Simulation summary

Tl4GeBr6 (space group P4/mnc) by r2SCAN+rVV10 → NN Ge–Br separation 2.77 Å, NN Tl–Br separation 3.26 Å
URh2B2C (space group I4/mmm) by r²SCAN → absorption cross section per particle volume (C_abs/V) for a small sphere immersed in water, 400 to 700 nm 13 μm²/μm³, absorption cross section per particle volume (C_abs/V) for a small sphere immersed in water, 700 to 1350 nm 4.0 μm²/μm³
hexagonal Zr2Cu3Zn (space group P6_3/mmc) by r²SCAN (remark: metallic, and in good metals electrons carry most of the heat) → bulk-to-shear modulus ratio 2.07, speed of sound (longitudinal) 4.95 km s⁻¹, shear wave velocity 2.69 km s⁻¹, mean sound velocity v_m 3.00 km s⁻¹, T_D 359 K, minimum lattice thermal conductivity κ_min 0.93 W m-1 K-1
cubic Sc6In2B (space group Fm-3m) by r²SCAN → electric field gradient V_zz at Sc -5.52 ×10²¹ V/m², EFG asymmetry parameter η at the Sc site 0.00, Sc quadrupolar coupling magnitude 29.3 MHz, frequency of the uppermost Sc NQR line 6.29 MHz, electric field gradient V_zz at In 0.00 ×10²¹ V/m², electric field gradient V_zz at B 0.00 ×10²¹ V/m²
monoclinic Sc3ZrRh (space group C2/m) by r²SCAN (remark: metallic, and in good metals electrons carry most of the heat) → bulk-to-shear modulus ratio 2.12, speed of sound (longitudinal) 5.01 km s⁻¹, shear wave velocity 2.70 km s⁻¹, mean sound velocity v_m 3.01 km s⁻¹, T_D 325 K, minimum lattice thermal conductivity κ_min 0.76 W m-1 K-1
C32H36Cl2N4O4Ru (space group P-1) by r2SCAN+rVV10 → ΔH_f -0.19 eV atom⁻¹
rhombohedral SrAg8Te6 (space group R-3) by r2SCAN+rVV10 → intraband plasma frequency 2.35 eV, √⟨v_F²⟩ 3.06 ×10⁵ m/s, ρλ 29.1 ×10⁻¹⁶ Ω m², plasma frequency along the direction where it is lowest 1.79 eV, maximum Drude plasma frequency 2.58 eV, resistivity–mean free path product along the best axis 24.6 ×10⁻¹⁶ Ω m²
orthorhombic RbP5 (space group Pmc2_1) by r2SCAN+rVV10 → ΔH_f -0.31 eV atom⁻¹
rhombohedral Sc4Rh2PtGa (space group R-3m) by r²SCAN → n(Ga 4s) per atom summed over filled states 1.3, centroid of the occupied Ga 4s PDOS (E_F = 0) -6.79 eV, n(Ga 4p) per atom summed over filled states 2.6, centroid of the occupied Ga 4p PDOS (E_F = 0) -2.60 eV
rhombohedral RbCdF3 (rubidium cadmium fluoride) (space group R-3c) by r2SCAN shifted to the HSE06 gap → energy at which direct absorption first reaches 1 per micrometre 6.87 eV, computed absorption edge offset above E_g 1.59 eV, energy at which direct absorption first reaches 10 per micrometre 7.26 eV, coefficient of direct absorption for 589 nm light 0.00 per μm, limiting efficiency of a 0.5-micrometre-thick solar cell based on the direct absorption spectrum 0.0 %
tetragonal YCoCuGe2 (space group I-4m2) by r²SCAN → computed band gap 0.00 eV
Sc3PdCu2Al3 (space group P-62m) by r²SCAN → ε′(633 nm) -2.7, imaginary part of the dielectric constant at a wavelength of 633 nm 20
tetragonal NaMnInCl6 (space group P4_2nm) by r2SCAN+U+rVV10 → valence-band separation E_v1 − E_v2 within the VBM spin channel 0.00 eV
tetragonal MnNi7As2Te2 (space group I4/mmm) by r²SCAN → bulk resistivity times mean free path along the axis where the product is largest 41.5 ×10⁻¹⁶ Ω m², charge-current spin polarization P_j 0.0 %
Ti6Al2O (space group P-3m1) by r²SCAN → interband contribution to ε_2 at 0.5 eV 59, interband contribution to ε_2 at 0.75 eV 46, interband contribution to ε_2 at 1 eV 43, interband contribution to ε_2 at 1.25 eV 32, interband contribution to ε_2 at 1.5 eV 26, interband contribution to ε_2 at 2 eV 23
monoclinic CaTiO(PO4) (space group C2/c) by r2SCAN+U → average net Bader charge per Ca atom 1.66 e, average net Bader charge per Ti atom 2.08 e, average net Bader charge per P atom 3.87 e, average net Bader charge per O atom -1.52 e
tetragonal PtAl4Ge (space group P4/mmm) by r²SCAN → bulk resistivity times mean free path along the axis where the product is largest 28.6 ×10⁻¹⁶ Ω m²
tetragonal MgNb2Rh3 (space group P4/mmm) by r²SCAN → volume 15.4 Å3/atom
monoclinic Au8Ga2Si (space group C2/m) by r²SCAN → R at λ = 450 nm 71 %, R at λ = 550 nm 72 %, R at λ = 633 nm 75 %, R at λ = 650 nm 74 %
monoclinic La2W3Si4 (space group P2_1/c) by r²SCAN → NN W–Si separation 2.53 Å, NN La–Si separation 2.92 Å
monoclinic C5H5BO4 (space group P2_1/c) by r²SCAN → non-SOC r2SCAN band gap 2.69 eV
orthorhombic Y4PdAu3 (space group Pmm2) by r²SCAN → elastic stiffness C44 32.8 GPa, elastic stiffness C55 8.9 GPa, elastic stiffness C66 43.4 GPa
triclinic C25H32F6NO2PRu (space group P1) by r2SCAN+rVV10 → volume 8.8 Å3/atom
cubic ReTeS (space group F-43m) by r²SCAN → electric field gradient V_zz at S -7.18 ×10²¹ V/m², EFG asymmetry parameter η at the S site 0.00, S quadrupolar coupling magnitude 12.1 MHz, frequency of the uppermost S NQR line 6.03 MHz
hexagonal YMgGa (space group P-62m) by r²SCAN → R at λ = 450 nm 57 %, R at λ = 550 nm 61 %, R at λ = 633 nm 60 %, R at λ = 650 nm 61 %
orthorhombic Ba3Sb2F (space group Cmcm) by r2SCAN+rVV10 → ΔH_f -1.98 eV atom⁻¹
orthorhombic Ni2RuIr2 (space group Immm) by r²SCAN → R at λ = 450 nm 73 %, R at λ = 550 nm 76 %, R at λ = 633 nm 77 %, R at λ = 650 nm 77 %
Mn3Sb2O4I4 (space group Cmce) by r2SCAN+U+rVV10 → unsigned on-site spin magnetic moment (Mn, w/ SOC) 4.03 Bohr magnetons
monoclinic KCu(HSeO3)2Br (space group P2/c) by r²SCAN → NN H–O separation 1.00 Å, NN Se–O separation 1.71 Å, NN Cu–O separation 1.96 Å, NN Cu–Br separation 2.80 Å, NN K–O separation 2.85 Å
tetragonal RbSrI2Cl (space group P4/mmm) by r2SCAN+rVV10 → E_hull 114 meV/atom, atomization energy per atom 3.45 eV atom⁻¹, mass density 3.38 g/cm^3, formation energy E_f calculated with spin–orbit coupling (SOC) -2.042 eV atom⁻¹
hexagonal GdRh3Si2 (space group P6/mmm) by r²SCAN → n(Gd 5d) per atom summed over filled states 2.0, centroid of the occupied Gd 5d PDOS (E_F = 0) -2.96 eV, n(Gd 4f) per atom summed over filled states 7.1, centroid of the occupied Gd 4f PDOS (E_F = 0) -5.56 eV, n(Rh 4d) per atom summed over filled states 8.4, centroid of the occupied Rh 4d PDOS (E_F = 0) -3.20 eV
trigonal Pt3Ag2 (space group P-3m1) by r²SCAN → average interband ε₂ between 800 and 2500 nm 43